{"formula": "orthorhombic Ta3Al5", "sg": "Cmmm, No. 65", "xc": "r2SCAN meta-GGA", "lattice constant a [Å]": 8.106, "lattice constant b [Å]": 8.389, "lattice constant c [Å]": 3.805, "density [g/cm³]": 8.698, "mean distance to the nearest neighbour [Å]": 2.760}
{"formula": "triclinic Hf3Se3S2Te", "sg": "P1, No. 1", "xc": "HSE06+D3", "highest zone-centre vibration of the computed cell [cm⁻¹]": 308.6, "energy of mixing from Hf3Se5Te and Hf3S5Te in the R3 structure [meV/atom]": 0.100}
{"formula": "ZrTa", "sg": "P4/nmm", "xc": "HSE06 hybrid DFT", "elastic constant C13 [GPa]": 94.81, "elastic constant C33 [GPa]": 165.0, "elastic constant C44 [GPa]": 59.75, "Poisson's ratio (Hill average)": 0.305, "longitudinal speed of sound in a polycrystal [km/s]": 4.246, "transverse speed of sound in a polycrystal [km/s]": 2.247}
{"formula": "monoclinic iodine monobromide", "sg": "P21/c, No. 14", "xc": "rVV10", "calculated band gap [eV]": 1.1}
{"formula": "trigonal ordered Mg0.25Zn0.75Se0.5Te0.5", "sg": "P3m1, No. 156", "case": "-2.4% isotropic strain within the (0001) plane", "xc": "GGA-PBEsol", "remark": "without LO-TO splitting", "highest zone-center phonon frequency [cm-1]": 316}
{"formula": "orthorhombic ScCoNi2B2", "sg": "Cccm, No. 66", "xc": "MACE-MPA-0 (machine-learned potential)", "shear modulus (Hill average) [GPa]": 122.1, "Young's modulus (Hill average) [GPa]": 305.9, "highest zone-centre vibration of the computed cell [cm⁻¹]": 701.0, "Poisson's ratio (Hill average)": 0.252, "longitudinal speed of sound in a polycrystal [km/s]": 7.531, "transverse speed of sound in a polycrystal [km/s]": 4.335}
{"formula": "monoclinic Pb2ZnO2BrCl", "sg": "Cm, No. 8", "xc": "MACE-MPA-0 (machine-learned potential)", "remark": "doubtful: it includes the strain energy of another functional's geometry", "formation energy [eV/atom]": -1.3}
{"formula": "K2ScInO4", "sg": "P2/m", "xc": "HSE06 hybrid DFT", "calculated band gap [eV]": 4.5}
{"formula": "Hg3SbS4", "sg": "P-43m", "xc": "PET-OMAD-S (machine-learned potential)", "volume [Å³/atom]": 27}
{"formula": "rhombohedral Mg2Be3STe4", "sg": "R3m, No. 160", "xc": "r2SCAN+SOC", "hole mass (harmonic mean over directions) [m_e]": 0.417}
{"formula": "tetragonal TaNb2Sb3", "sg": "I41md, No. 109", "xc": "MACE-MPA-0 (machine-learned potential)", "formation energy [eV/atom]": -0.1}
{"formula": "tetragonal ordered Ga0.5Al0.5P", "sg": "P-4m2, No. 115", "case": "under an applied pressure of 1.5 GPa", "xc": "r2SCAN meta-GGA", "lattice constant a [Å]": 3.844, "lattice constant c [Å]": 5.427, "density [g/cm³]": 3.286, "mean distance to the nearest neighbour [Å]": 2.352, "shortest distance from Ga to its first shell of neighbours [Å]": 2.354, "longest distance from Ga to its first shell of neighbours [Å]": 2.354}
{"formula": "orthorhombic La2PtCu", "sg": "Amm2, No. 38", "xc": "r2SCAN meta-GGA", "volume [Å³/atom]": 25}
{"formula": "chalcopyrite ZnSnN2", "sg": "I-42d", "case": "at 7.5 GPa", "xc": "ωB97X", "calculated smallest direct gap [eV]": 6.143}
{"formula": "monoclinic Cu2CdPbS2Se2", "sg": "C2, No. 5", "xc": "GGA-PBEsol", "lowest optical phonon at the zone centre (negative if imaginary) [cm⁻¹]": 52.21}
{"formula": "tetragonal PtZn2", "sg": "I4/mmm, No. 139", "xc": "r2SCAN meta-GGA", "resistivity times mean free path, ρλ (in the basal plane) [10⁻¹⁶ Ω m²]": 10.69, "resistivity times mean free path, ρλ (along c) [10⁻¹⁶ Ω m²]": 7.540}
{"formula": "rhombohedral MgSnAsSb", "sg": "R3m, No. 160", "xc": "PBEsol+D3(BJ)", "remark": "doubtful: the gap is so narrow that the bands may be crossed or inverted", "calculated band gap [eV]": 0.0}
{"formula": "tetragonal perovskite strontium hafnate", "case": "+4.5% isotropic strain within the (100) plane", "xc": "GGA-PBEsol", "energy relative to the unstrained cell [meV/atom]": 52.26, "mean in-plane stress, positive in tension [GPa]": 12.77}
{"formula": "tetragonal RbAlSe2", "sg": "I4/mcm, No. 140", "xc": "GGA-PBEsol", "static dielectric constant": 8}
{"formula": "orthorhombic Ca2Ni4B4ON", "sg": "Cmmm, No. 65", "xc": "PET-OMat-S (machine-learned potential)", "volume [Å³/atom]": 10}
{"formula": "tetragonal Ta4Nb3", "sg": "I4/mmm, No. 139", "xc": "HSE06 hybrid DFT", "density of states within about 0.2 eV of the Fermi level [states/eV per atom]": 1.191}
{"formula": "cubic Y4C3", "sg": "I-43d, No. 220", "xc": "HSE06 hybrid DFT", "calculated band gap [eV]": 1.2}
{"formula": "tetragonal BeZnS2", "sg": "P-4m2, No. 115", "xc": "GGA-PBEsol", "static dielectric constant": 8}
{"formula": "Zr2Au3In2", "sg": "R-3m", "xc": "GGA-PBEsol", "formation energy [eV/atom]": -0.4}